Q: What does r2SCAN ΔSCF on r2SCAN+rVV10 geometries give for a surface Ni atom (bonded to H and 4 Si, and to Si of the adsorbate; 0.1 Å above the adsorbate-free surface's top heavy atom) beside reacted SiH4 (split into SiH3 (on Ni and Si) and H (on Si)) on bare (010) surface of NiSi (space group Pnma, b < a and b < c) (surface coverage 0.89 nm⁻²) (remark: its lab check passed, but had no case like this; the thin slab distorts; the surface is metastable, as it has a lower form; other products may be lower)?
A: The ΔEB(Ni 2p3/2) relative to the substrate line is -0.51 eV, the initial-state contribution to the Ni 2p3/2 core-level shift relative to the substrate peak is -0.50 eV and the final-state contribution to the Ni 2p3/2 core-level shift relative to the substrate peak is -0.01 eV.